Calculated properties

## HfO2 (Pca21), Si on Hf's site, charge -1, spin 1/2, about C1 symmetry, nucleus: O with 1 Si at 1.70 Å and 2 Hf at 2.09 to 2.24 Å, 1.7 Å from the atom with the most spin
DD-PBE0 on HSE06 geometries results
remark: the electron may be partly the host's own; the sign means little, as η is near 1
¹⁷O nuclear quadrupole coupling e²Qq/h: -3.50 MHz

## α-quartz O2Si, (Cu(i)–C(O)) defect complex, charge +1, spin 1, about C1 symmetry, nucleus: O with 2 Si at 1.65 to 1.66 Å and 1 Cu at 2.11 Å, 3.56 Å from the atom with the most spin
DD-PBE0 on HSE06 geometries results
remark: the ground state is unsure; the sign means little, as η is near 1
¹⁷O nuclear quadrupole coupling e²Qq/h: -4.84 MHz